Relaxed structures from a DFT study of these cases:
- a Se vacancy with added NH near the interface of amorphous HfO2 on monolayer WSe2
- a Se vacancy near the interface of amorphous HfO2 on monolayer WSe2

They can include metastable forms and reference structures, such as a clean host or a free molecule. Learned potentials proposed many of the starting structures, and made any amorphous part.

A periodic cell (H9Hf50NO104Se31W16, charge -1, net moment 1 μB), relaxed in r2SCAN+rVV10:
211
Lattice="13.1978 0 0 0 11.4296 0 0 0 20.1295" pbc="T T T"
Se 5.264 0.64 1.366
Se 8.614 0.608 1.515
Se 6.931 3.467 1.49
Se 5.241 6.328 1.534
Se 8.592 6.356 1.533
Se 6.967 9.216 1.525
Se 1.949 0.596 1.591
Se 11.894 0.612 1.605
Se 3.592 3.441 1.563
Se 0.323 3.469 1.583
Se 10.275 3.465 1.553
Se 1.972 6.335 1.607
Se 11.904 6.324 1.59
Se 0.331 9.183 1.602
Se 3.586 9.227 1.576
Se 10.268 9.2 1.578
W 5.286 2.43 3.138
W 6.852 11.173 3.125
W 1.969 2.501 3.249
W 8.584 2.514 3.174
W 3.631 5.348 3.22
W 6.922 5.369 3.159
W 10.23 5.372 3.216
W 5.276 8.269 3.168
W 8.592 8.264 3.207
W 10.217 11.096 3.241
W 3.724 11.158 3.183
W 11.879 2.517 3.261
W 0.326 5.366 3.263
W 11.885 8.225 3.262
W 1.99 8.253 3.264
W 0.334 11.078 3.283
N 5.309 0.642 4.219
Se 6.913 3.407 4.819
Se 5.293 6.348 4.811
Se 8.547 6.328 4.844
Se 6.894 9.277 4.833
Se 2.065 0.598 4.912
Se 8.472 0.635 4.871
Se 11.86 0.615 4.935
Se 3.675 3.392 4.87
Se 0.33 3.466 4.93
Se 10.191 3.471 4.884
Se 1.995 6.318 4.9
Se 11.858 6.313 4.924
Se 0.338 9.173 4.945
Se 10.214 9.193 4.916
Se 3.697 9.262 4.884
H 5.38 0.675 5.262
H 5.843 6.688 7.031
H 2.888 5.802 7.086
O 5.445 3.473 7.272
H 8.506 7.077 7.292
H 0.403 0.385 7.509
O 3.553 6.131 7.709
O 0.159 10.892 7.702
O 0.981 2.111 7.765
O 11.017 2.524 7.827
O 6.157 6.341 7.881
O 8.428 7.748 7.986
Hf 6.012 1.739 8.052
O 2.848 9.413 8.189
O 4.065 0.992 8.266
O 8.016 1.386 8.48
O 13.13 5.071 8.493
O 1.068 7.702 8.546
Hf 12.729 3.192 8.615
Hf 5.023 4.73 8.721
O 11.965 8.672 8.908
O 6.065 11.172 8.942
O 10.712 6.418 9.032
Hf 2.437 1.919 9.071
O 3.194 3.825 9.143
Hf 3.017 7.55 9.116
Hf 0.684 9.687 9.1
Hf 10.038 8.284 9.3
O 5.034 8.555 9.336
Hf 4.109 10.513 9.269
Hf 9.962 2.038 9.353
Hf 6.857 7.504 9.465
O 8.807 3.766 9.604
Hf 12.765 6.722 9.56
O 5.851 2.952 9.696
O 9.904 11.227 9.718
O 2.126 11.423 9.784
O 8.139 9.217 9.851
Hf 7.84 11.249 9.88
O 0.872 2.943 10.233
O 6.518 5.523 10.177
O 4.089 6.07 10.221
O 11.786 1.353 10.276
O 11.333 3.662 10.328
Hf 9.948 5.205 10.598
O 1.648 6.268 10.608
O 2.271 9.065 10.624
O 8.818 7.047 10.72
O 13.085 10.597 10.92
Hf 7.327 3.331 11.009
Hf 2.383 4.393 10.992
O 8.409 1.462 11.106
O 3.203 2.117 11.112
O 13.136 8.046 11.2
O 10.513 8.992 11.215
O 4.299 10.784 11.343
Hf 11.191 11.119 11.345
O 11.599 6.084 11.402
O 6.407 7.863 11.575
O 7.078 10.513 11.683
Hf 12.662 2.668 11.805
Hf 1.73 11.016 11.819
Hf 5.255 6.081 11.886
O 8.889 4.357 12.12
Hf 1.734 7.764 12.134
Hf 8.463 8.757 12.061
O 6.303 1.92 12.29
Hf 4.402 1.303 12.421
O 0.897 4.258 12.382
O 3.786 4.686 12.38
O 6.364 4.458 12.5
O 3.834 7.823 12.454
Hf 5.291 9.383 12.592
O 0.781 1.261 12.65
O 11.277 1.255 12.737
Hf 11.709 7.672 12.659
O 9.384 10.676 12.873
Hf 7.654 0.533 13.121
O 1.377 9.522 13.16
O 11.804 3.725 13.345
O 2.969 0.174 13.357
O 9.751 8.057 13.499
O 0.452 7.126 13.615
O 5.619 11.307 13.618
O 7.159 8.945 13.7
O 11.915 9.547 13.665
O 8.57 2.26 13.797
Hf 7.861 4.235 13.921
O 3.7 2.487 13.985
Hf 0.058 5.065 14.132
O 7.993 6.236 14.087
O 5.24 6.313 14.055
Hf 10.548 2.414 14.245
O 11.457 6.207 14.155
Hf 4.279 4.371 14.425
Hf 1.885 1.538 14.46
O 2.672 5.612 14.573
O 4.806 9.009 14.617
O 0.706 3.14 14.833
Hf 10.23 10.044 14.783
O 6.241 3.88 15.056
O 9.619 4.27 15.135
Hf 6.65 7.543 15.084
Hf 0.343 9.405 15.054
O 7.725 11.351 15.105
Hf 9.763 6.498 15.154
Hf 3.503 7.301 15.247
O 10.248 0.66 15.283
O 1.218 11.25 15.434
Hf 5.642 10.735 15.554
O 2.072 8.609 15.772
O 10.166 8.354 15.934
O 11.936 10.304 16.037
O 11.516 2.605 16.095
O 13.165 5.193 16.155
O 7.956 6.831 16.434
O 5.197 7.11 16.398
O 2.294 2.086 16.473
O 4.224 3.994 16.522
O 6.08 1.137 16.627
O 6.699 9.338 16.572
O 12.902 8.012 16.815
O 4.015 11.078 16.786
Hf 8.314 0.78 16.932
O 8.138 2.864 16.856
Hf 0.252 3.222 16.894
Hf 11.411 0.583 17.13
Hf 6.201 3.394 17.053
O 10.22 5.843 17.091
O 2.953 6.582 17.06
O 9.619 10.608 17.142
Hf 10.103 3.731 17.255
Hf 1.958 0.146 17.399
O 0.093 1.191 17.593
Hf 1.693 8.007 17.825
Hf 10.818 8.912 17.789
Hf 12.385 6.126 17.905
O 9.973 1.689 17.982
O 6.456 5.133 18.03
Hf 3.218 3.12 18.086
O 11.909 4.1 18.162
Hf 4.742 6.472 18.219
Hf 8.174 6.426 18.323
O 1.399 9.952 18.304
Hf 5.091 0.502 18.416
O 1.422 3.772 18.369
O 7.315 0.048 18.525
Hf 7.094 9.422 18.538
O 5.232 2.584 18.636
O 8.883 8.364 18.582
O 11.725 10.561 18.707
O 3.122 1.127 18.776
O 9.013 4.568 18.915
O 0.818 6.614 18.873
O 11.299 7.425 18.932
O 6.467 7.489 18.888
O 3.612 8.079 18.905
H 12.657 10.449 18.968
O 3.627 4.975 19.128
H 4.12 8.913 19.122
O 5.256 10.062 19.093
H 2.708 5.293 19.244
H 8.503 3.984 19.493

A periodic cell (H9Hf50NO104Se31W16, charge -2), relaxed in r2SCAN+rVV10:
211
Lattice="13.1978 0 0 0 11.4296 0 0 0 20.1295" pbc="T T T"
Se 5.238 0.669 1.274
Se 8.586 0.607 1.541
Se 6.903 3.482 1.502
Se 5.215 6.353 1.539
Se 8.571 6.367 1.519
Se 6.951 9.25 1.542
Se 1.942 0.599 1.627
Se 11.882 0.625 1.616
Se 3.58 3.45 1.592
Se 0.312 3.476 1.599
Se 10.258 3.471 1.56
Se 1.954 6.344 1.618
Se 11.886 6.333 1.595
Se 0.312 9.193 1.614
Se 10.259 9.209 1.584
Se 3.557 9.26 1.606
W 5.27 2.351 3.147
W 6.733 11.249 3.132
W 8.568 2.529 3.176
W 3.621 5.381 3.234
W 6.9 5.41 3.162
W 10.202 5.383 3.217
W 5.255 8.286 3.176
W 8.599 8.257 3.207
W 3.8 11.225 3.196
W 1.948 2.513 3.27
W 11.861 2.529 3.275
W 0.311 5.374 3.275
W 11.867 8.233 3.272
W 1.95 8.255 3.279
W 0.296 11.076 3.303
W 10.221 11.092 3.253
N 5.303 0.671 4.367
Se 6.889 3.426 4.802
Se 5.28 6.379 4.824
Se 6.885 9.309 4.82
Se 2.065 0.597 4.913
Se 8.444 0.638 4.861
Se 3.672 3.401 4.873
Se 0.31 3.477 4.947
Se 10.165 3.483 4.886
Se 1.978 6.326 4.92
Se 8.529 6.339 4.857
Se 11.833 6.317 4.928
Se 10.199 9.196 4.926
Se 3.678 9.292 4.885
Se 11.839 0.63 4.957
Se 0.313 9.174 4.962
H 5.383 0.711 5.435
H 2.975 5.848 7.014
H 5.898 6.681 7.024
O 5.477 3.475 7.281
H 8.52 7.108 7.282
H 0.432 0.363 7.488
O 3.581 6.125 7.719
O 0.18 10.879 7.708
O 1.004 2.087 7.761
O 11.006 2.553 7.805
O 6.191 6.345 7.887
Hf 6.025 1.743 8.047
O 8.453 7.755 8.001
O 2.868 9.402 8.199
O 4.089 0.985 8.277
O 8.025 1.391 8.475
O 13.14 5.04 8.52
O 1.087 7.686 8.543
Hf 12.741 3.153 8.597
Hf 5.048 4.735 8.72
O 11.986 8.663 8.914
O 6.085 11.167 8.949
O 10.734 6.405 9.049
Hf 2.457 1.908 9.071
O 3.228 3.811 9.138
Hf 3.033 7.538 9.116
Hf 0.709 9.673 9.096
Hf 9.972 2.053 9.333
Hf 10.065 8.271 9.312
Hf 4.128 10.506 9.275
O 5.06 8.55 9.351
Hf 6.882 7.508 9.473
O 8.816 3.775 9.612
Hf 12.791 6.702 9.564
O 5.872 2.938 9.7
O 9.917 11.252 9.695
O 2.152 11.413 9.791
O 8.171 9.223 9.871
Hf 7.852 11.255 9.886
O 11.863 1.353 10.165
O 0.906 2.945 10.216
O 6.535 5.53 10.18
O 4.104 6.059 10.227
O 11.333 3.643 10.331
Hf 9.968 5.197 10.619
O 1.667 6.255 10.603
O 2.293 9.049 10.626
O 8.852 7.047 10.74
O 13.106 10.581 10.911
Hf 7.342 3.328 11.017
Hf 2.417 4.385 10.98
O 8.409 1.464 11.105
O 3.228 2.116 11.114
O 13.16 8.031 11.203
O 10.545 9.007 11.224
Hf 11.225 11.147 11.279
O 11.627 6.067 11.415
O 4.313 10.778 11.35
O 6.438 7.863 11.591
O 7.087 10.518 11.691
Hf 12.695 2.671 11.768
Hf 1.751 10.986 11.829
Hf 5.278 6.084 11.893
O 8.912 4.342 12.14
Hf 1.762 7.749 12.14
Hf 8.493 8.776 12.073
O 6.318 1.93 12.324
Hf 4.414 1.303 12.436
O 0.93 4.237 12.37
O 3.82 4.672 12.374
O 6.398 4.47 12.499
O 3.864 7.816 12.464
O 0.781 1.235 12.633
O 11.255 1.306 12.605
Hf 5.322 9.389 12.598
Hf 11.74 7.664 12.665
O 9.39 10.665 12.885
Hf 7.667 0.529 13.146
O 1.41 9.491 13.16
O 11.819 3.728 13.308
O 2.979 0.167 13.361
O 9.78 8.067 13.523
O 0.468 7.1 13.602
O 5.624 11.302 13.628
O 7.205 8.958 13.718
O 11.973 9.499 13.727
O 8.608 2.25 13.816
Hf 7.87 4.221 13.939
O 3.693 2.482 13.992
Hf 0.07 5.049 14.11
O 8.005 6.225 14.116
O 5.264 6.305 14.064
Hf 10.588 2.405 14.204
O 11.466 6.201 14.16
Hf 4.267 4.368 14.424
Hf 1.87 1.517 14.46
O 2.674 5.624 14.537
O 4.854 9.006 14.614
O 0.679 3.104 14.807
Hf 10.277 9.982 14.783
O 6.229 3.854 15.046
O 7.698 0.018 15.137
O 10.535 0.577 15.095
O 9.629 4.266 15.144
Hf 6.665 7.557 15.096
Hf 0.375 9.33 15.115
Hf 9.776 6.483 15.175
Hf 3.536 7.31 15.226
O 1.181 11.249 15.431
Hf 5.621 10.755 15.581
O 2.209 8.688 15.759
O 10.186 8.312 15.991
O 11.49 2.61 16.085
O 13.169 5.143 16.117
O 11.956 10.159 16.18
O 5.208 7.131 16.407
O 2.268 2.088 16.466
O 4.201 4.012 16.521
O 7.954 6.856 16.463
O 13.136 7.848 16.631
O 6.677 9.377 16.61
O 6.044 1.148 16.687
O 3.985 11.099 16.779
O 8.101 2.876 16.869
Hf 0.23 3.203 16.883
Hf 11.406 0.573 17.042
Hf 8.234 0.791 17.017
O 2.962 6.551 17.019
O 9.566 10.657 16.964
Hf 6.164 3.384 17.05
O 10.199 5.838 17.113
Hf 10.091 3.732 17.253
Hf 1.929 0.126 17.389
O 0.063 1.172 17.579
Hf 12.41 6.155 17.82
Hf 1.722 7.976 17.801
O 9.948 1.662 17.918
Hf 10.63 8.99 17.861
O 6.445 5.125 18.02
Hf 3.177 3.121 18.084
O 11.9 4.119 18.128
Hf 4.713 6.433 18.206
Hf 8.127 6.407 18.346
O 1.389 9.916 18.256
O 1.382 3.762 18.366
Hf 5.031 0.521 18.47
O 7.276 0.027 18.593
O 5.181 2.608 18.638
O 8.812 8.395 18.633
Hf 6.972 9.406 18.612
O 3.07 1.133 18.772
O 0.812 6.595 18.846
O 11.382 7.524 18.831
O 11.495 10.667 18.757
O 8.991 4.561 18.919
O 6.422 7.457 18.906
O 3.6 8.016 18.927
O 3.586 4.964 19.13
O 5.151 10.048 19.079
H 4.08 8.86 19.16
H 12.356 10.585 19.192
H 2.677 5.29 19.288
H 8.505 3.99 19.532

A periodic cell (H9Hf50NO104Se31W16), relaxed in r2SCAN+rVV10:
211
Lattice="13.1978 0 0 0 11.4296 0 0 0 20.1295" pbc="T T T"
Se 5.231 0.624 1.396
Se 8.583 0.593 1.522
Se 6.896 3.458 1.492
Se 10.246 3.455 1.548
Se 5.208 6.313 1.534
Se 8.564 6.345 1.537
Se 6.933 9.201 1.529
Se 1.908 0.589 1.576
Se 11.859 0.6 1.602
Se 3.561 3.43 1.562
Se 0.291 3.458 1.579
Se 1.937 6.321 1.6
Se 11.872 6.315 1.586
Se 0.295 9.172 1.597
Se 3.552 9.205 1.564
Se 10.231 9.189 1.582
W 5.249 2.44 3.147
W 6.837 11.142 3.135
W 1.937 2.488 3.245
W 8.556 2.507 3.167
W 3.59 5.335 3.22
W 6.893 5.359 3.163
W 10.203 5.36 3.215
W 5.243 8.255 3.165
W 8.552 8.251 3.214
W 3.657 11.129 3.171
W 10.189 11.088 3.249
W 11.847 2.505 3.259
W 0.294 5.355 3.26
W 1.958 8.238 3.259
W 11.852 8.214 3.26
W 0.304 11.07 3.278
N 5.254 0.618 4.195
Se 6.893 3.42 4.801
Se 5.254 6.333 4.808
Se 8.522 6.314 4.846
Se 6.86 9.251 4.837
Se 2.023 0.587 4.907
Se 8.461 0.626 4.859
Se 11.836 0.605 4.936
Se 3.635 3.39 4.873
Se 0.298 3.455 4.926
Se 10.163 3.459 4.884
Se 1.958 6.309 4.902
Se 11.83 6.302 4.923
Se 0.306 9.164 4.94
Se 3.655 9.242 4.875
Se 10.182 9.18 4.916
H 5.23 0.599 5.21
H 5.808 6.739 7.037
H 2.835 5.732 7.183
O 5.494 3.45 7.292
H 8.523 7.052 7.309
H 0.411 0.383 7.516
O 3.555 6.12 7.7
O 0.172 10.886 7.694
O 0.993 2.109 7.758
O 11.032 2.519 7.83
O 6.143 6.369 7.867
O 8.444 7.735 7.99
O 4.081 0.987 8.248
Hf 6.015 1.79 8.198
O 2.871 9.407 8.181
O 8.016 1.395 8.495
O 13.153 5.073 8.481
O 1.083 7.702 8.542
Hf 12.745 3.197 8.614
Hf 5.024 4.763 8.717
O 11.98 8.668 8.908
O 10.731 6.41 9.037
O 6.078 11.172 8.961
Hf 2.444 1.913 9.068
O 3.214 3.818 9.129
Hf 3.024 7.554 9.125
Hf 0.692 9.686 9.101
Hf 10.056 8.275 9.306
O 5.045 8.552 9.345
Hf 4.117 10.505 9.278
Hf 9.991 2.039 9.367
Hf 6.872 7.506 9.469
O 8.821 3.764 9.617
Hf 12.784 6.718 9.562
O 9.923 11.232 9.722
O 5.833 2.959 9.764
O 2.142 11.418 9.776
O 8.158 9.212 9.85
Hf 7.865 11.239 9.895
O 0.891 2.944 10.228
O 6.52 5.528 10.154
O 4.093 6.05 10.222
O 11.806 1.351 10.286
O 11.352 3.66 10.323
Hf 9.972 5.205 10.609
O 1.662 6.266 10.606
O 2.291 9.059 10.615
O 8.835 7.039 10.726
O 13.106 10.597 10.92
Hf 7.375 3.329 11.045
Hf 2.404 4.39 10.991
O 8.43 1.457 11.117
O 3.22 2.106 11.106
O 13.153 8.047 11.199
O 10.529 8.99 11.217
O 4.301 10.782 11.349
O 11.623 6.081 11.406
Hf 11.214 11.114 11.355
O 6.425 7.857 11.575
O 7.093 10.51 11.685
Hf 12.685 2.665 11.811
Hf 1.755 11.019 11.821
Hf 5.268 6.077 11.89
O 8.92 4.346 12.136
Hf 1.747 7.765 12.136
Hf 8.479 8.75 12.069
O 6.321 1.922 12.304
Hf 4.417 1.31 12.433
O 0.921 4.257 12.381
O 3.811 4.672 12.382
O 3.85 7.815 12.442
O 6.403 4.471 12.497
Hf 5.303 9.379 12.59
O 0.801 1.26 12.651
O 11.297 1.251 12.745
Hf 11.727 7.672 12.662
O 9.398 10.672 12.876
Hf 7.669 0.528 13.131
O 1.398 9.524 13.157
O 11.825 3.723 13.347
O 2.985 0.178 13.366
O 9.769 8.054 13.502
O 0.466 7.134 13.619
O 5.631 11.304 13.614
O 7.171 8.942 13.701
O 11.93 9.552 13.662
O 8.582 2.26 13.803
Hf 7.874 4.234 13.945
O 3.71 2.489 13.994
Hf 0.079 5.066 14.137
O 8.009 6.236 14.09
O 5.247 6.308 14.052
Hf 10.564 2.414 14.248
O 11.475 6.207 14.158
Hf 4.276 4.375 14.438
Hf 1.896 1.536 14.469
O 2.671 5.619 14.566
O 4.813 9.007 14.611
O 0.723 3.142 14.839
Hf 10.246 10.046 14.785
O 6.242 3.883 15.058
O 9.637 4.271 15.142
Hf 6.659 7.539 15.08
Hf 0.353 9.404 15.056
O 7.732 11.347 15.111
Hf 9.78 6.501 15.156
Hf 3.509 7.306 15.249
O 10.252 0.661 15.29
O 1.228 11.249 15.441
Hf 5.647 10.734 15.55
O 2.085 8.618 15.778
O 10.175 8.357 15.938
O 11.946 10.307 16.038
O 11.529 2.603 16.099
O 13.179 5.193 16.159
O 7.964 6.833 16.434
O 5.204 7.107 16.395
O 2.305 2.083 16.483
O 4.229 3.998 16.533
O 6.085 1.139 16.624
O 6.699 9.335 16.569
O 12.915 8.013 16.814
O 4.024 11.075 16.79
Hf 8.324 0.783 16.933
O 8.144 2.868 16.855
Hf 0.262 3.224 16.9
Hf 11.418 0.583 17.136
Hf 6.205 3.388 17.055
O 10.227 5.848 17.098
O 2.958 6.581 17.058
O 9.626 10.61 17.154
Hf 10.115 3.732 17.257
Hf 1.958 0.145 17.407
O 0.102 1.19 17.601
Hf 1.7 8.008 17.828
Hf 10.819 8.915 17.795
Hf 12.392 6.131 17.904
O 9.981 1.693 17.987
O 6.463 5.128 18.034
Hf 3.224 3.115 18.095
O 11.918 4.105 18.166
Hf 4.748 6.465 18.213
Hf 8.178 6.423 18.318
O 1.404 9.951 18.319
Hf 5.095 0.496 18.407
O 1.429 3.763 18.384
O 7.319 0.046 18.523
Hf 7.099 9.419 18.527
O 5.242 2.576 18.644
O 8.886 8.362 18.592
O 11.739 10.558 18.712
O 3.129 1.12 18.786
O 9.02 4.568 18.919
O 0.826 6.615 18.878
O 11.311 7.431 18.94
O 6.471 7.486 18.891
O 3.625 8.076 18.905
H 12.678 10.436 18.949
O 3.629 4.975 19.135
H 4.135 8.909 19.119
O 5.268 10.065 19.112
H 2.707 5.292 19.231
H 8.492 3.975 19.471

A periodic cell (H9Hf50NO104Se31W16), relaxed in r2SCAN+rVV10:
211
Lattice="13.1978 0 0 0 11.4296 0 0 0 20.1295" pbc="T T T"
Se 5.289 0.687 1.328
Se 8.635 0.644 1.531
Se 6.944 3.512 1.505
Se 10.303 3.506 1.549
Se 5.261 6.381 1.535
Se 8.619 6.399 1.524
Se 6.992 9.277 1.534
Se 1.983 0.639 1.612
Se 11.925 0.656 1.604
Se 0.357 3.511 1.587
Se 3.632 3.482 1.583
Se 1.995 6.38 1.606
Se 11.933 6.365 1.59
Se 0.353 9.23 1.602
Se 10.295 9.244 1.577
Se 3.609 9.286 1.586
W 6.85 11.233 3.143
W 5.313 2.44 3.158
W 8.616 2.563 3.169
W 3.655 5.408 3.224
W 6.949 5.432 3.162
W 10.257 5.415 3.211
W 5.303 8.319 3.169
W 8.622 8.302 3.206
W 10.257 11.136 3.249
W 3.783 11.219 3.195
W 1.997 2.552 3.26
W 11.908 2.561 3.262
W 0.353 5.408 3.266
W 2.007 8.297 3.265
W 11.909 8.267 3.261
W 0.351 11.116 3.291
N 5.33 0.682 4.162
Se 6.948 3.478 4.799
Se 5.319 6.406 4.812
Se 8.58 6.373 4.845
Se 6.928 9.322 4.832
Se 2.096 0.639 4.913
Se 8.517 0.674 4.857
Se 11.888 0.662 4.942
Se 0.353 3.512 4.937
Se 3.705 3.454 4.873
Se 10.218 3.517 4.881
Se 2.015 6.369 4.904
Se 11.882 6.354 4.922
Se 0.358 9.211 4.946
Se 10.24 9.231 4.914
Se 3.717 9.308 4.881
H 2.993 5.802 6.948
H 3.586 0.818 7.02
H 5.887 6.663 7.022
O 5.481 3.463 7.265
H 8.495 7.089 7.268
H 0.369 0.365 7.485
O 3.541 6.051 7.71
O 0.149 10.873 7.7
O 0.949 2.09 7.773
O 10.984 2.521 7.832
O 3.958 0.956 7.915
O 6.156 6.326 7.893
O 8.41 7.745 7.977
Hf 6.087 1.785 8.064
O 2.867 9.35 8.141
O 8.014 1.349 8.42
O 13.113 5.054 8.519
O 1.032 7.682 8.517
Hf 12.69 3.181 8.611
Hf 5.015 4.724 8.719
O 11.943 8.678 8.899
O 10.688 6.42 9.021
O 5.925 11.32 9.047
Hf 2.358 1.91 9.11
Hf 2.962 7.493 9.073
Hf 0.665 9.668 9.094
O 3.233 3.745 9.184
Hf 10.02 8.292 9.28
Hf 4.084 10.373 9.331
Hf 9.96 2.024 9.375
O 5.042 8.538 9.363
Hf 6.877 7.466 9.476
O 8.784 3.748 9.603
Hf 12.728 6.719 9.553
O 5.846 2.875 9.685
O 9.878 11.235 9.745
O 2.164 11.378 9.72
O 8.104 9.226 9.829
Hf 7.806 11.246 9.897
O 0.882 2.929 10.225
O 6.488 5.464 10.177
O 4.061 6.041 10.204
O 11.797 1.347 10.259
O 11.314 3.648 10.329
Hf 9.932 5.197 10.588
O 1.632 6.278 10.582
O 2.306 9.04 10.564
O 8.781 7.039 10.686
O 13.118 10.612 10.899
Hf 7.316 3.339 11.034
Hf 2.361 4.436 10.977
O 8.38 1.461 11.071
O 3.193 1.929 11.093
O 13.132 8.054 11.176
O 10.496 8.986 11.198
Hf 11.21 11.105 11.343
O 11.579 6.088 11.383
O 4.242 10.709 11.396
O 6.402 7.831 11.58
O 7.059 10.505 11.685
Hf 12.661 2.66 11.814
Hf 1.777 11.055 11.808
Hf 5.228 6.065 11.895
O 8.866 4.36 12.112
Hf 1.729 7.795 12.123
Hf 8.456 8.748 12.066
O 6.302 1.914 12.302
O 0.889 4.263 12.359
O 3.766 4.656 12.363
Hf 4.413 1.268 12.468
O 6.346 4.452 12.515
O 3.822 7.795 12.453
O 0.794 1.265 12.64
Hf 5.286 9.346 12.622
O 11.277 1.251 12.718
Hf 11.706 7.67 12.655
O 9.372 10.666 12.868
Hf 7.653 0.518 13.141
O 1.384 9.545 13.121
O 11.809 3.721 13.338
O 2.967 0.163 13.402
O 9.748 8.03 13.474
O 0.457 7.136 13.597
O 11.908 9.55 13.644
O 5.619 11.285 13.63
O 7.162 8.926 13.704
O 8.573 2.254 13.772
Hf 7.852 4.225 13.941
O 3.694 2.483 13.981
Hf 0.071 5.07 14.138
O 7.985 6.223 14.097
O 11.467 6.205 14.146
O 5.224 6.298 14.053
Hf 10.549 2.416 14.244
Hf 4.269 4.36 14.438
Hf 1.879 1.534 14.48
O 2.652 5.595 14.567
O 4.801 8.99 14.627
O 0.702 3.141 14.825
Hf 10.221 10.05 14.79
Hf 0.336 9.406 15.047
O 6.233 3.869 15.062
O 9.618 4.257 15.123
Hf 6.649 7.531 15.103
O 7.725 11.35 15.111
Hf 9.767 6.487 15.151
O 10.265 0.659 15.259
Hf 3.49 7.284 15.254
O 1.204 11.245 15.44
Hf 5.629 10.726 15.58
O 2.062 8.601 15.755
O 10.162 8.347 15.919
O 11.933 10.296 16.026
O 11.512 2.607 16.091
O 13.165 5.194 16.152
O 7.962 6.821 16.442
O 5.191 7.087 16.401
O 2.289 2.085 16.474
O 4.218 3.988 16.52
O 6.076 1.122 16.642
O 6.691 9.332 16.582
O 8.132 2.861 16.849
O 12.895 8.012 16.808
O 4.003 11.073 16.796
Hf 8.305 0.776 16.95
Hf 0.248 3.221 16.896
Hf 11.41 0.58 17.12
Hf 6.199 3.398 17.067
O 10.232 5.83 17.074
O 2.944 6.578 17.062
O 9.619 10.604 17.105
Hf 10.1 3.727 17.258
Hf 1.951 0.144 17.409
O 0.087 1.192 17.591
Hf 1.681 8.007 17.824
Hf 10.813 8.905 17.78
Hf 12.38 6.119 17.907
O 9.969 1.679 17.974
O 6.451 5.136 18.035
Hf 3.212 3.123 18.093
O 11.907 4.093 18.161
Hf 4.735 6.477 18.233
Hf 8.169 6.43 18.337
O 1.389 9.949 18.302
Hf 5.083 0.504 18.438
O 1.416 3.778 18.365
O 7.321 0.045 18.543
O 5.226 2.59 18.639
O 8.879 8.37 18.572
Hf 7.087 9.423 18.561
O 11.708 10.559 18.696
O 3.114 1.132 18.779
O 9.012 4.57 18.911
O 0.81 6.619 18.874
O 11.284 7.415 18.922
O 6.465 7.488 18.897
O 3.6 8.083 18.903
H 12.632 10.452 18.985
O 3.623 4.977 19.131
H 4.103 8.917 19.129
O 5.247 10.06 19.091
H 2.706 5.296 19.259
H 8.516 3.994 19.51
